Simulation summary

Calculations on Nb₃V₈Sb (No. 156) with r2SCAN yield an imaginary part of the interband dielectric function at 0.5 eV of 103, an imaginary part of the interband dielectric function at 0.75 eV of 62, an imaginary part of the interband dielectric function at 1 eV of 55, an imaginary part of the interband dielectric function at 1.25 eV of 47, an imaginary part of the interband dielectric function at 1.5 eV of 38 and an imaginary part of the interband dielectric function at 2 eV of 32. Calculations on V₃OF₁₁ (No. 4) with r²SCAN+U+rVV10 yield a Curie point temperature of 13 K, a mean-field ordering temperature of 30 K, a Curie-Weiss temperature θCW of -29 K and a magnon band width of 16 meV. Calculations on Gd2Tl (P63/mmc) with r2SCAN yield a spectral reflectance R(λ) at 450 nm of 41 %, a spectral reflectance R(λ) at 550 nm of 47 %, a spectral reflectance R(λ) at 633 nm of 51 % and a spectral reflectance R(λ) at 650 nm of 51 %. Calculations on MgPd2Au2 (C2/m) with r2SCAN yield a Mg–Pd nearest-neighbor distance of 2.81 Å, a Pd–Au nearest-neighbor distance of 2.81 Å, a distance between nearest palladium atoms of 2.82 Å and a distance between nearest gold atoms of 2.83 Å. Calculations on Ca₃Pd₃Sn₈ (No. 12) with r2SCAN yield a (ρλ)_max (worst transport axis) of 32.8 ×10⁻¹⁶ Ω m². Calculations on Mg3AuZn2 (P4/mmm) with r2SCAN yield an imaginary part of the interband dielectric function at 3 eV of 6.0 and an imaginary part of the interband dielectric function at 5 eV of 2.0. Calculations on Mg2Rh4In2B (I4/mmm) with r2SCAN yield a Rh–B nearest-neighbor distance of 2.02 Å, a Mg–B nearest-neighbor distance of 2.28 Å and a Rh–In nearest-neighbor distance of 2.85 Å. With r2SCAN, we obtain for K₃MnN₃ (No. 12) a hole mass 12° off [101] of 4.3 m_0, an effective hole mass parallel to b of 11 m_0 and a hole mass 5° off [10−1] of 28 m_0. Calculations on AgHg₂AsO₄ (No. 55) with r²SCAN shifted to the HSE06 gap yield an index of refraction along a at a wavelength of 589 nm of 2.33, a refractive index for 589 nm light polarised parallel to the b-axis of 2.25 and a refractive index for 589 nm light polarised parallel to the c-axis of 2.59. Calculations on La₂Cu₂Ga₃ (No. 12) with r2SCAN yield a lightness (L*) of 80, a redness (a*) of -1, a CIE b* of 0.00 and a C*ab of 1. With r2SCAN, we obtain for SrPd₂Au (No. 166) a shear modulus of 37.4 GPa, a modulus of elasticity of 99.9 GPa, a Poisson ratio of 0.33, a theoretical density of 10.2 g/cm^3, a bulk modulus under hydrostatic loading of 101 GPa and an AU of 0.37. Calculations on K₅HBr₄ (No. 139) with HSE06 yield a calculated Eg of 4.29 eV. With r²SCAN+rVV10, we obtain for Al₄SnSe₇ (No. 31) an electron mass parallel to the c-axis of 0.30 m_0, an electron effective mass along b of 2.7 m_0 and a conduction-band effective mass along a of 9.1 m_0. With r2SCAN, we obtain for TiFeCo₆ (No. 123) a Bader partial charge averaged over Ti sites of 1.35 e, a Bader partial charge averaged over Fe sites of 0.33 e and a Bader partial charge averaged over Co sites of -0.28 e. Calculations on Cd₂Si₂As₃P (No. 5) with r2SCAN yield a bulk modulus under hydrostatic loading of 71.7 GPa. Calculations on Ca₆AgZn (No. 139) with r2SCAN yield a Fermi-level density of states of 0.97 per eV per atom. Calculations on BaTc₂O₈ (No. 12) with r2SCAN yield an electron DOS effective mass of 6.4 m_0, a conduction band effective density of states Nc at 300 K of 4.1e+20 cm⁻³, an energy separation to the next conduction band of 0.06 eV, a hole mass of 4.0 m_0, a mdh* of 9.6 m_0 and a NV (300 K) of 7.5e+20 cm⁻³. With r²SCAN+rVV10, we obtain for PtV₅Te₁₂ (No. 8) an atomic volume of 26.3 Å³/atom. Calculations on ZrTi₂S (No. 62) with r2SCAN yield a spectral reflectance R(λ) at 450 nm of 54 %, a spectral reflectance R(λ) at 550 nm of 54 %, a spectral reflectance R(λ) at 633 nm of 55 % and a spectral reflectance R(λ) at 650 nm of 55 %. Calculations on Hf₂Co₂Ni (No. 71) with r2SCAN yield a mean Bader basin volume V_Bader of Hf of 14.0 Å^3, a mean Bader basin volume V_Bader of Co of 15.3 Å^3 and a mean Bader basin volume V_Bader of Ni of 14.9 Å^3. With r2SCAN, we obtain for TlCu(SeO4)2 (R-3) a ΔHf of -0.69 eV per atom. With r²SCAN+U+rVV10 shifted to the HSE06 gap, we obtain for KNaCoCl₄ (No. 11) a direct-transition absorption onset at α = 1 × 10⁴ cm⁻¹ of 4.77 eV, a calculated absorption threshold measured from the band-gap energy of 0.03 eV, a direct-transition absorption onset at α = 10 × 10⁴ cm⁻¹ of 5.64 eV, a direct contribution to the absorption coefficient at 589 nm of 0.00 per μm and an ideal PCE at 0.5 μm absorber thickness (direct transitions only) of 0.0 %. Calculations on KPb2UBr8 (P2/m) with r²SCAN+U yield a hull distance of 40 meV/atom and a theoretical density of 4.81 g/cm^3. With r²SCAN+rVV10, we obtain for DyTmAg2Te4 (Cmm2) a ΔHf of -1.06 eV per atom. With r²SCAN+rVV10, we obtain for BaS₆ (No. 61) an effective hole mass parallel to b of 2.5 m_0, a hole effective mass along [001] of 3.2 m_0 and an a-axis hole mass mh,a of 3.9 m_0. Calculations on Ba₂(TeO₂)(TeO₃) (No. 6) with r2SCAN yield a me* of 1.60 m_0. Calculations on Mn₆AlGe (No. 123) with r2SCAN yield a calculated Eg of 0.00 eV. With r2SCAN, we obtain for MnAl10 (Fd-3m) a Mn–Al nearest-neighbor distance of 2.53 Å and a distance between nearest aluminum atoms of 2.65 Å. With r2SCAN, we obtain for YCuIn₄ (No. 63) a spectral width of the hyperbolic regime of 0.00 eV and a mean ε2 over 800–2500 nm (interband only, no Drude term) of 58. Calculations on Mg2HgCdSe4 (I-42m) with r²SCAN+rVV10 shifted to the HSE06 gap yield a calculated absorption threshold measured from the band-gap energy of 0.03 eV, a direct-transition absorption onset at α = 10 × 10⁴ cm⁻¹ of 3.16 eV, a direct contribution to the absorption coefficient at 589 nm of 1.9 per μm and an ideal PCE at 0.5 μm absorber thickness (direct transitions only) of 21.6 %. Calculations on Sr5Cr2N6 (C2/c) with r2SCAN yield a mean Bader basin volume V_Bader of Sr of 18.7 Å^3, a mean Bader basin volume V_Bader of Cr of 8.8 Å^3 and a mean Bader basin volume V_Bader of N of 18.4 Å^3. Calculations on Ca₂Rh₄CuSb₃ (No. 115) with r2SCAN yield a Ca-site Vzz of 1.05 ×10²¹ V/m², an EFG asymmetry parameter η at the Ca site of 0.15, a Ca NQCC (absolute value) of 1.04 MHz, a highest Ca NQR frequency of 0.222 MHz, a Cu-site Vzz of -0.48 ×10²¹ V/m² and an EFG asymmetry parameter η at the Cu site of 0.00.